formula; case; method; remark; result
H2O adsorbed on Ir(111) precovered with 2.5 Me-amd per nm²; 1.61 nm² cell, Me-amd: N,N'-dimethylacetamidinate; r2SCAN+rVV10//rev-vdW-DF2; the same calculation in rev-vdW-DF2 missed its lab check on clean surfaces; ΔE_ads (negative for stable adsorption) -0.62 eV
HCOOH adsorbed on the Ru(10-15) surface with 1.8 preadsorbed EtCp ligands per nm²; periodic surface cell of 1.69 square nanometres; RPBE//rev-vdW-DF2; "the same calculation in rev-vdW-DF2 missed its lab check on clean surfaces; an adsorbed state may be short-lived"; ΔE_ads (negative for stable adsorption) -0.35 eV
Mo((CH3)3CN)2Cl2 adsorbed on Mo(110) precovered with 2.3 (CH3)3CN per nm²; 1.75 nm² cell; rev-vdW-DF2; "this method missed its lab check on clean surfaces; it may split as it lands"; ΔE_ads (negative for stable adsorption) -3.44 eV
CH2CCHCHCHCCH_ads on rhodium (100); -; r2SCAN+rVV10//rev-vdW-DF2; the same calculation in rev-vdW-DF2 missed its lab check; "ΔE_ads (negative for stable adsorption) -7.34 eV; ΔE_form (ref. CH4(g) and H2(g)) 5.59 eV"
Si(OEt)4 adsorbed on amorphous HfO2 with 6.7 F per nm²; molecular adsorption, coverage 0.84 nm⁻²; RPBE-D3//r2SCAN+rVV10; "not checked against measurements; one small patch, and a learned potential made the glass; the surface is metastable, as it has a lower form"; binding energy to the surface (negative if bound) -1.87 eV